Within r²SCAN+rVV10, LaTe3 (Cmcm) is found to have a density of 6.70 g/cm³, an energy above competing phases of -12 meV/atom, a cohesive energy of 4.19 eV/atom and a states at Fermi level of 0.20 per eV per atom. Measurements on it find a density of 6.88 g/cm³ (orthorhombic (pseudotetragonal)).